Computed values

Q: What does a mean-field microkinetic model on optB88-vdW//rev-vdW-DF2 (worse than guessing on published processes) give for the thermal ALD process for NiSi with Ni(CH₂CHCH₂)₂ as the first precursor and SiH₃Cl as the second reactant on Ni- and Si-co-terminated NiSi(111) (doses: 10 Pa for 2 s then 100 Pa for 10 s, with 5 s purges) (remark: this model missed its lab check; growth from the precursor alone may be false; the model has no sink for the precursor's carbon, so any that stays limits growth; no growth of NiSi, with solid C favoured; that may be false, as this functional puts deposition too far uphill; not yet steady)?
A: The net per-cycle Ni growth at 200 °C is 0.017 atoms/nm² and the net per-cycle Si growth at 200 °C is 0.019 atoms/nm².

Task: estimate the a mean-field microkinetic model on optB88-vdW//rev-vdW-DF2 (worse than guessing on published processes) result for thermal ALD of Ni2Si on Ni-terminated δ-Ni2Si(100) (axes b < a < c) from Ni(CH2CHCH2)2, then SiH3Cl (doses: 10 Pa for 2 s then 100 Pa for 10 s, with 5 s purges) (remark: this model missed its lab check; growth from the precursor alone may be false; the precursor already loosens a ligand as it lands; the model has no sink for the precursor's carbon, so any that stays limits growth; saturation is unsure, as dense layers rebuild the surface; unlimited, CVD-like growth from an endless supply of gas, off the film's composition, with solid C favoured; the amount may depend on the film's assumed reach).
Answer: net per-cycle Ni growth at 300 °C 1400 atoms/nm² and net per-cycle Si growth at 300 °C 2800 atoms/nm²

Task: estimate the a mean-field microkinetic model on rev-vdW-DF2 (worse than guessing on published processes) result for thermal ALD of NiSi2 on Si-terminated NiSi2(111) from Ni(CO)4, then SiH3N(CH3)2 (doses: 10 Pa for 2 s then 100 Pa for 10 s, with 5 s purges) (remark: this model missed its lab check; growth from the precursor alone may be false; the model has no sink for the precursor's carbon, so any that stays limits growth; self-limited growth).
Answer: net per-cycle Ni growth at 200 °C 0.60 atoms/nm² and net per-cycle Si growth at 200 °C 1.2 atoms/nm²